Computed values

carbon-bridged OSG (SiCOH) with bridging CH₂:O = 1:3 (model Si₃₂C₁₆O₄₈H₃₂), reaction Si-O + CH3OH → Si-OCH3 + H-O of one molecule with one Si-O bond, in the product state for one 1.64 Å bond selected for its low-energy transition state, attacked Si coordinated to 3 O and 1 C, leaving O to 2 Si at 131° to that bond by r²SCAN+rVV10 (remark: the glass is a bond-switching model) -> distance from the attacked Si to the leaving O 3.26 Å, distance from the attacked Si to the molecule's O 1.66 Å, distance from the molecule's O to the transferred H 1.77 Å, distance from the leaving O to the transferred H 0.97 Å
SiO₂ glass with six Si atoms per OH group (represented by Si₃₆O₇₅H₆), reaction Si-O + HBr → Si-Br + H-O of one molecule with one Si-O bond, in the product state after cleavage of one typical Si–O bond (length 1.59 Å, Si–O–Si angle 172°, Si center bound to 4 O, departing O to 2 Si) by r²SCAN+rVV10 (remark: the glass is a bond-switching model; the attacked bond doesn't fully break) -> distance from the attacked Si to the leaving O 1.82 Å, distance from the attacked Si to the molecule's Br 2.41 Å, distance from the molecule's Br to the transferred H 3.79 Å, distance from the leaving O to the transferred H 0.98 Å
amorphous phase of HfSiO₄, reaction Si-O + H2S → Si-SH + H-O of one molecule with one Si-O bond, precursor state, intact molecule beside a representative 1.62 Å bond in a 138° Si–O–Si bridge, target Si bound to 4 O, departing O to 2 Si by r²SCAN+rVV10 (remark: a learned potential made the glass) -> distance from the attacked Si to the leaving O 1.62 Å, distance from the attacked Si to the molecule's S 4.18 Å, distance from the molecule's S to the transferred H 1.33 Å, distance from the leaving O to the transferred H 2.69 Å
amorphous phase of Y₂Si₂O₇, reaction Si-O + HF → Si-F + H-O of one molecule with one Si-O bond, at one 1.57 Å bond picked for a low transition state, with the attacked Si bonded to 4 O, and the leaving O to 1 Si and 2 Y at angles of 125° and 140° to the bond, with the molecule beside it, before it reacts by r²SCAN+rVV10 (remark: a learned potential made the glass; other bonds change too) -> distance from the attacked Si to the leaving O 1.56 Å, distance from the attacked Si to the molecule's F 3.16 Å, distance from the molecule's F to the transferred H 1.00 Å, distance from the leaving O to the transferred H 2.36 Å
low-k organosilicate glass (SiCOH) with a 1:3 CH3:Si ratio (Si₃₀C₁₀O₅₅H₃₀ supercell), reaction Si-O + H2S → Si-SH + H-O of one molecule with one Si-O bond, post-reaction structure for one scissile bond (1.62 Å, chosen for a low TS), attacked Si center bound to 4 O, leaving-group O to 2 Si at 122° to the scissile bond by r²SCAN+rVV10 (remark: the glass is a bond-switching model) -> distance from the attacked Si to the leaving O 2.89 Å, distance from the attacked Si to the molecule's S 2.11 Å, distance from the molecule's S to the transferred H 3.13 Å, distance from the leaving O to the transferred H 0.97 Å
amorphous phase of Al₂SiO₅, reaction Si-O + H2 → Si-H + H-O of one molecule with one Si-O bond, reacting bond Si–O, d = 1.57 Å, one site picked for a low TS, attacked Si: 4 O neighbours, leaving O: 1 Si, 1 Al neighbours at 147° to the bond, initial state with the molecule next to it by r²SCAN+rVV10 (remark: a learned potential made the glass) -> distance from the attacked Si to the leaving O 1.57 Å, distance from the attacked Si to the molecule's attacking H 2.82 Å, distance from the molecule's attacking H to the transferred H 0.75 Å, distance from the leaving O to the transferred H 2.42 Å
amorphous phase of ZrSiO₄, reaction Si-O + NH3 → Si-NH2 + H-O of one molecule with one Si-O bond, single Si–O bond (1.64 Å) selected for a low-lying transition state, with the Si under attack coordinated by 4 O and the leaving O coordinated by 1 Si + 2 Zr, angles to the bond 100° and 137°, product state by r²SCAN+rVV10 (remark: a learned potential made the glass; other bonds change too) -> distance from the attacked Si to the leaving O 2.96 Å, distance from the attacked Si to the molecule's N 1.76 Å, distance from the molecule's N to the transferred H 2.45 Å, distance from the leaving O to the transferred H 0.97 Å
SiO₂ (amorphous, ordinary density, from bond switching), reaction Si-O + HCl → Si-Cl + H-O of one molecule with one Si-O bond, post-reaction structure for one scissile bond (1.64 Å, chosen for a low TS), attacked Si center bound to 4 O, leaving-group O to 2 Si at 113° to the scissile bond by r²SCAN+rVV10 (remark: the glass is a bond-switching model) -> distance from the attacked Si to the leaving O 3.51 Å, distance from the attacked Si to the molecule's Cl 2.07 Å, distance from the molecule's Cl to the transferred H 1.93 Å, distance from the leaving O to the transferred H 0.97 Å